Calculated properties

[PET-OMat-S (machine-learned potential)] MnCoPb in P63/mmc: lowest optical phonon at the zone centre (negative if imaginary) = 53.29 cm⁻¹